r²SCAN gives Mn replacing Fe in Sr3HfFe2O9 (P-3m1) (1 in every 6 substituted) a ΔE_sub of -1.67 eV.
GGA-PBEsol predicts that B replacing C (5-fold site) in CaC2-III (1 in every 16 substituted) has a ΔE_sub of 2.47 eV.
r²SCAN predicts that Se substituting for O (next to 3 V) in CaV2O5 (P21/m) (1 in 20) has a ΔE_sub of 4.95 eV.
HSE predicts that Si replacing As in FrRb2Ag3As2 (R-3m) (1 in every 8 substituted) (remark: doubtful: it includes the strain energy of another functional's geometry) has a ΔE_sub of 2.51 eV.
r²SCAN predicts that V substituting for Ge in stannite Cu2ZnGeS4 (I-42m) (1 in 4) has a ΔE_sub of -1.48 eV.
vdW-DF-C09 gives Ir substituting for Co in Ti4CoAl3 (Cm) (1 in 5) (remark: doubtful: it includes the strain energy of another functional's geometry) a ΔE_sub of -1.08 eV.
HSE gives B replacing Si (site 3 of 5) in GeSi5 (Cc) (1 in every 60 substituted) (remark: doubtful) a ΔE_sub of 1.00 eV.
GGA-PBEsol gives Cu replacing Ir in BaIr2 (P4_332) (1 in every 16 substituted) a ΔE_sub of 1.11 eV.
AM05 predicts that S replacing O (site 4 of 4) in Ba3Sr4O7 (Immm) (1 in every 14 substituted) (remark: doubtful: it includes the strain energy of another functional's geometry) has a ΔE_sub of 1.98 eV.
optPBE-vdW gives W replacing Zr (site 1 of 2) in ordered Zr0.6Ti0.4N (C2/m) (1 in every 15 substituted) (remark: doubtful: it includes the strain energy of another functional's geometry) a ΔE_sub of 3.58 eV.
GGA-PBEsol predicts that Mo replacing Ta in ordered YTa0.5Nb0.5O4 (Cm) (1 in every 4 substituted) has a ΔE_sub of 3.90 eV.
r²SCAN predicts that Cu replacing Hg in Ag2HgGeSe2Te2 (C2) (1 in every 4 substituted) has a ΔE_sub of 0.48 eV.
MACE-MPA-0 (machine-learned potential) predicts that Ni replacing Zn in chalcopyrite ZnSiAs2 (1 in every 8 substituted) has a ΔE_sub of 0.57 eV.
BEEF-vdW predicts that Sb replacing Cr (site 1 of 2) in Cr3C2 (Cmcm) (1 in every 18 substituted) (remark: doubtful: it includes the strain energy of another functional's geometry) has a ΔE_sub of 6.07 eV.
MACE-MPA-0 (machine-learned potential) gives Al replacing Ge (site 3 of 3) in Sr2PtCu3Ge4 (C222) (1 in every 12 substituted) a ΔE_sub of 0.11 eV.
rev-vdW-DF2 predicts that Sn substituting for Al in Mg2Al2Se5 (P-3m1) (1 in 8) has a ΔE_sub of 2.04 eV.
GGA-PBEsol gives Au replacing Mo in layered hexagonal MgMoN2 (1 in every 8 substituted) a ΔE_sub of 9.07 eV.
r²SCAN gives Au replacing Ag in Zr2AgSe4 (I4_1/amd) (1 in every 4 substituted) a ΔE_sub of 0.55 eV.
r²SCAN gives Si replacing Nb in NbS (P3m1) (1 in every 18 substituted) a ΔE_sub of 3.18 eV.
r²SCAN predicts that Al replacing Zn (site 3 of 5) in CdZn5S3Se3 (Cm) (1 in every 15 substituted) has a ΔE_sub of 1.14 eV.
DFT-LDA gives Ta substituting for Hf (site 1 of 3) in Hf3Ti2Se9Te (P3m1) (1 in 9) (remark: doubtful: it includes the strain energy of another functional's geometry) a ΔE_sub of 1.68 eV.
HSE gives H substituting for O (6-fold site) in Ba3SrNb2O9 (P-3m1) (1 in 18) (remark: doubtful: it includes the strain energy of another functional's geometry) a ΔE_sub of 5.19 eV.
r²SCAN+rVV10 gives Si substituting for Ge in Li2SnGeS4 (Cm) (1 in 4) a ΔE_sub of -1.08 eV.
GGA-PBEsol gives Lu replacing La in La3ZnAlS7 (P6_3) (1 in every 12 substituted) a ΔE_sub of 0.95 eV.